Simulation summary

HSE06 on r2SCAN geometries gives an O atom (bonded to 3 In; 3.08 Å from the defect) at an O vacancy holding one H (charge +1; as H on metal; the missing O was bonded to 3 In; nearest metals In at 2.0 Å, In at 2.2 Å, In at 2.5 Å, In at 3.2 Å and In at 3.7 Å) in a-In$_2$O$_3$ (remark: such values missed their lab check; a learned potential made the glass) a NQCC C_Q for ¹⁷O of 5.66 MHz.
ωB97M(2)//PBE0-D3(BJ) predicts that the gas-phase reaction SiCl3(OiPr) → SiCl3(OH) + propene (remark: not checked against measurements) has a one-step activation enthalpy at 298 K of 224.1 kJ/mol.
r²SCAN gives Cu incorporated on the Ti sublattice ($\mathrm{Cu_{Ti}}$) in Si1 Ti1 in No. 62 a relaxation volume V$_{rel}$ calculated with a supercell of 192 lattice sites of -0.7 Å^3, a shortest defect–Si distance of 2.41 Å, an off-center displacement of the Cu defect atom of 0.18 Å and a Bader charge of the Cu defect atom of 0.08 e.
ωB97M-V//ωB97X-D3(BJ) predicts that the gas-phase dissociation ZnMe(CH2Ph) → ZnMe + CH2Ph (remark: not checked against measurements) has a bond cleavage energy at 0 K of 2.63 eV.
r2SCAN-D4//ωB97X-D3(BJ) gives the gas-phase dissociation BMe2(O2CH) → BMe2 + O2CH (remark: not checked against measurements) a bond cleavage energy at 0 K of 5.24 eV.
a mean-field microkinetic model on rev-vdW-DF2 (worse than guessing on published processes) predicts that Co(CO)$_3$(NO)/SiH$_3$N(CH$_3$)$_2$ thermal ALD of CoSi$_2$ (Co(CO)$_3$(NO) dosed first) on Si-terminated CoSi$_2$(111) (doses: 10 Pa for 2 s then 100 Pa for 10 s, with 5 s purges) (remark: this model missed its lab check; the model has no sink for the precursor's carbon, so any that stays limits growth; saturation is unsure, as dense layers rebuild the surface; no growth of CoSi2, with solid SiO2 favoured; that may be false, as this functional puts deposition too far uphill) has a net Co deposition per ALD cycle at 100 °C of 0.00 atoms/nm² and a net Si deposition per ALD cycle at 100 °C of 0.00 atoms/nm².
r2SCAN-D4//PBE0-D3(BJ) gives the gas-phase reaction PMe2Et → PMe2 + Et a bond dissociation enthalpy at 298 K of 267.0 kJ/mol.
GGA-PBEsol predicts that Pca2₁ ZrO$_2$ with 25% Ce on the cation sites (0 GPa, Zr$_{24}$Ce$_8$O$_{64}$ quasirandom supercell, single configuration) (remark: not checked against measurements; the polar phase is strongly distorted) has a VRH bulk modulus of 196 GPa and an arithmetic mean of the Voigt and Reuss shear moduli of 80 GPa.
rev-vdW-DF2 gives Mo(cyclo[CCHCHCHCHCH]) adsorbed on Mo(321) precovered with 7.2 C per nm² (simulation cell of 1.11 nm² in the surface plane) (remark: the surface itself rearranges; the layer rearranges into a higher form than its reference, and a lower one may exist) a shortest Mo-Mo bond length at the adsorbate/surface interface of 2.57 Å, a d(C_ads–Mo_surf), shortest of 2.19 Å, a longest intra-adsorbate C-C bond length of 1.51 Å and a longest intra-adsorbate Mo-C bond length of 2.33 Å.
rev-vdW-DF2 gives a 4-layer stack of MoSe2 in AbA BaB AbA BaB stacking (sites lettered from the bottom, anions in capitals) (remark: not checked against measurements) a lattice constant set equal to that of the freestanding monolayer of 3.294 Å, an interlayer binding energy per interface of 22.99 meV/Å^2, a Δφ (electrostatic potential in vacuum, above minus below) of 0.0 mV and an out-of-plane polarization P_2D (positive upward) of 0.000 pC/m.
PBE0-D3(BJ) gives gaseous [Li(OMe)]2 a central-atom-to-ligand Li-O distance of 1.769 Å, a q$_{IAO}$ of the central Li of 0.88 e, a q$_{Bader}$(Li), central atom of 0.90 e and a distance between the two central atoms of 2.229 Å.
ωB97M-V on a saddle from the learned potential OrbMol-v2 gives the gas-phase reaction Si(OCH3)3(CH2CH2CH3) + SiH(NH2)3 → SiH(OCH3)2(CH2CH2CH3) + Si(NH2)3(OCH3) (second reactant: a molecular model of a hydride on nitride; surface modeled: silicon nitride) (remark: not checked against measurements; DFT didn't confirm this saddle) an electronic energy of the singlet transition state relative to the separated reactants of 67.2 kJ/mol.
transition-state theory on RPBE//r2SCAN+rVV10 predicts that the reaction Cl* + H* → HCl(g) (recombinative desorption; both atoms leave one Si atom) with both atoms from the first of two neighbouring top atoms that aren't dimerised (SiH-Cl and SiH-H) on otherwise H-covered Si(001)-2×1 at ε∥ = +3.0% (2.51 nm² slab cell) (remark: r2SCAN+rVV10 missed its lab check on barriers) has a log10 of the rate constant in s⁻¹ at 400 °C of -3.6, a log10 of the rate constant in s⁻¹ at 600 °C of 0.5, a log10 of the rate constant in s⁻¹ at 800 °C of 3.0 and a log10 of the rate constant in s⁻¹ at 1000 °C of 4.7.
HISS predicts that Sn on Zn's site with added H near the interface of amorphous Al2O3 on amorphous InGaZn4O7 (0.3 Å into the amorphous InGaZn4O7 from interface 1) (remark: one site in one model; the glass itself may hold the carrier; its depth differs with its charge; the same calculation in HSE06 missed its lab check) has a thermodynamic transition level ε(+3/+1) relative to the valence band maximum of amorphous InGaZn$_4$O$_7$ of 2.51 eV.
rev-vdW-DF2 gives B adlayer on the Co(0001) surface (simulation cell of 0.85 nm² in the surface plane) a Φ(θ = 1.2 nm⁻²) of 5.28 eV and an average Bader charge per adsorbate at a coverage of 1.2 nm⁻² of -0.08 e.
HSE gives an O vacancy near the interface of amorphous HfO2 on amorphous Al2O3 (4.2 Å into the amorphous Al2O3 from interface 2, at a site bonded to 3 Al) (remark: one site in one model) a net spin magnetic moment in charge state +2 of 0.00 Bohr magnetons and a minimum Al–Al distance across the vacancy (q = +2) of 3.21 Å.